Simulation summary

cubic Fe$_{5}$Al$_{3}$ (space group Im$\bar{3}$m, no. 229), Pb$_{Al}$, 1-in-12 replacement
functional: rMS-RPBEl
remark: doubtful: the cells may be in different spin or electronic states, so their differences needn't come from the stated change
DOS within ~0.4 eV of E$_{F}$: 0.740 states/eV per atom
spin polarization P close to the Fermi level: -16.96 %
M$_{tot}$ per cell: 15.02 μB
largest single-site spin moment (m$_{max}$): 2.368 μB

Ru3Ir (space group Pmmn)
functional: WC
remark: doubtful: it includes the strain energy of another functional's geometry
ΔE$_{f}$: -0.05 eV atom⁻¹

Sc7Co2Se2 (space group Imm2), (010) surface, 13.8 Å film
functional: r²SCAN
average nearest-neighbor distance: 2.568 Å
film thickness (nucleus to nucleus): 12.41 Å
minimum distance between any two atoms: 2.408 Å

orthorhombic InScN$_{2}$(010) (space group Pmc2$_{1}$, no. 26), slab thickness = 12.2 Å
functional: r²SCAN
surface energy: 1.44 J m-2

rhombohedral Y$_{2}$GeCl$_{2}$ (space group R$\bar{3}$m, no. 166), free-standing 2D crystal, 3 monolayers
functional: vdW-DF
electron affinity: 4.01 eV

cubic Mn$_{2}$CoGe (space group F$\bar{4}$3m, no. 216), Mg$_{Ge}$, 1-in-8 replacement
functional: GGA-PBEsol
remark: doubtful
DOS within ~0.4 eV of E$_{F}$: 0.759 states/eV per atom
spin polarization P close to the Fermi level: 57.56 %
M$_{tot}$ per cell: 22 μB
largest single-site spin moment (m$_{max}$): 2.652 μB

HfTiN (space group P3m1), S substituting for N, 1 in 9
functional: HSE
substitution energy E$_{sub}$: 1.15 eV

orthorhombic MnSbSe$_{2}$Br(010) (space group Pnma, no. 62), slab thickness = 7.9 Å
functional: r2SCAN+rVV10
remark: not the ground state
electron affinity: 4.10 eV

orthorhombic NbRu$_{5}$(100) (space group Cmmm, no. 65), slab thickness = 7.6 Å
functional: optB88-vdW
work function Φ: 4.41 eV

EuPdP (space group P63/mmc), (11-20) surface, 6.2 Å film
functional: HSE
remark: doubtful: it includes the strain energy of another functional's geometry
surface energy: 1.19 J m-2

Co2Pt, (001) film, about 11 Å thick, with Rh for the outermost Co
functional: DFT-LDA
magnetic moment per atom: 1.01 μB per atom

orthorhombic In$_{5}$PAs$_{3}$Sb (space group Imm2, no. 44)
functional: PET-OMat-S (machine-learned potential)
Debye temperature from elastic wave velocities: 229.1 K

cubic Fr$_{2}$AgF$_{6}$ (space group Fm$\bar{3}$m, no. 225), Vac$_{Ag}^{0}$, supercell of 36 atoms
functional: r²SCAN
remark: doubtful: the average over energy may be far from the value at the Fermi level itself, and can even change the other way
DOS within ~0.4 eV of E$_{F}$: 1.530 states/eV per atom

tetragonal Ca$_{3}$YIn$_{12}$ (space group P4/mmm, no. 123)
functional: r²SCAN
remark: doubtful
DOS within ~0.4 eV of E$_{F}$: 0.446 states/eV per atom

trigonal NaIrS$_{2}$(10$\bar{1}$0) (space group P$\bar{3}$m1, no. 164), slab thickness = 15.7 Å
functional: HSEsol
ionisation energy: 5.13 eV

Nb$_{2}$Au, (100) slab, around 8 angstroms thick, outermost niobium swapped out for tungsten
functional: TM
work function Φ: 4.33 eV

trigonal Sr$_{2}$NiCu$_{3}$Si$_{2}$ (space group P3m1, no. 156)
functional: GGA-PBEsol
elastic tensor component C$_{33}$: 110.0 GPa
elastic tensor component C$_{44}$: 16.92 GPa
Poisson's ratio (Hill): 0.289
v$_{L}$ (polycrystal): 4.788 km s⁻¹
polycrystalline transverse sound velocity: 2.608 km s⁻¹
Debye temperature from elastic wave velocities: 325.8 K

Ni2Sn2Sb (space group P-1), Bi substituting for Sb, 1 in 6
functional: GGA-PBEsol
DOS within ~0.4 eV of E$_{F}$: 0.458 states/eV per atom

tetragonal VWCr$_{2}$ (space group P4/mmm, no. 123), Va$_{V}^{0}$, supercell of 32 atoms
functional: GGA-PBEsol
DOS within ~0.4 eV of E$_{F}$: 0.827 states/eV per atom

rhombohedral ZrNb$_{3}$C$_{3}$ (space group R3m, no. 160)
functional: GGA-PBEsol
atomic volume: 12.7 Å³/atom

hexagonal Zr$_{3}$Pt$_{2}$PdZn$_{3}$(10$\bar{1}$0) (space group P$\bar{6}$2m, no. 189), slab thickness = 18.6 Å
functional: GGA-PBEsol
work function Φ: 4.09 eV

tetragonal SnGe$_{4}$ (space group I4$_{1}$/a, no. 88)
functional: PBEsol+D3(BJ)
DOS within ~0.2 eV of E$_{F}$: 0.022 states/eV per atom

tetragonal Pt$_{5}$Cu(110) (space group P4/mmm, no. 123), slab thickness = 5.8 Å
functional: r²SCAN
average nearest-neighbor distance: 2.665 Å
film thickness (nucleus to nucleus): 3.919 Å
minimum distance between any two atoms: 2.604 Å

orthorhombic CuBiSe$_{2}$ (space group Pnma, no. 62), Mg$_{Cu}$, 25% Mg-doped
functional: DFT-LDA
calculated HOMO-LUMO energy gap ΔE$_{HL}$: 0.000 eV